COOH* fragmentation step giving CO* + OH* on an Ru(10-15) slab
functional: r2SCAN+rVV10//rev-vdW-DF2
remark: the same calculation in rev-vdW-DF2 missed its lab check
activation energy (E_a) relative to the adsorbed reactant state: 0.42 eV

CH2C(O)O* fragmentation step giving CH2* + CO2* on an Ni(111) slab
functional: RPBE//rev-vdW-DF2
activation energy (E_a) relative to the adsorbed reactant state: 0.58 eV

HCl* → Cl* + H* on O-precovered Ir(111) (5.8 O/nm²), periodic surface cell of 1.03 square nanometres
functional: rev-vdW-DF2
remark: this method missed its lab check on clean surfaces' barriers; an adsorbed state may be short-lived
activation energy (E_a) relative to the adsorbed reactant state: 0.19 eV

SiBr2I* → SiBrI* + Br* on the Si-terminated Mo3Si(110) surface
functional: rev-vdW-DF2
remark: this method missed its lab check
activation energy (E_a) relative to the adsorbed reactant state: 0.26 eV